DFT results

Formula	Symmetry	System	Functional	Remark	Result
Ca$_{2}$AuSb	Fm$\bar{3}$m, cubic	-	r2SCAN	-	lowest optical phonon at the zone centre (negative if imaginary) 43.88 cm⁻¹
LaScIn2O6	R-3	-	SevenNet-l3i5 (machine-learned potential)	without LO-TO splitting	top optical phonon 554 cm-1
Ti$_{3}$MnFe$_{2}$	P4/mmm, tetragonal	at 4 GPa	PET-OMat-S (machine-learned potential)	-	lowest optical phonon at the zone centre (negative if imaginary) 115.9 cm⁻¹
HfS$_{2}$	Pa$\bar{3}$, cubic	-	PET-MAD-S 1.6+D3(BJ) (machine-learned potential)	-	energy relative to the octahedral (1T) structure 239.6 meV/atom